Computed values

formula, space group, case, measured, functional, harmonic mean of the directional hole effective masses [m_0]
zinc blende ZnSe, #216, [001] axis strained uniaxially by -1%, unstrained ZnSe (F-43m): hole mass = 0.6 m_e (density-of-states), LDA, 0.197
rock salt sodium iodide, -, -, -, r2SCAN, 0.830